- Co<sub>2</sub>Ge<sub>3</sub>RhSc<sub>3</sub> (Amm2): r²SCAN unit-cell edge length a 3.812 angstrom, unit-cell edge length b 11.13 angstrom, c-axis length 6.572 angstrom, density ρ 6.828 g/cm^3, average nearest-neighbour interatomic distance 2.536 angstrom, minimum atomic pair distance r<sub>min</sub> 2.412 angstrom
- Ti4NiCu (P4/mmm), Zn substituting for Ni, 1 in 4: r²SCAN unit-cell edge length a 2.922 angstrom, c-axis length 10.57 angstrom, average bond length at the dopant site (8 nearest neighbors) 2.674 angstrom, atomic volume change ΔΩ/Ω<sub>0</sub> 1.331 %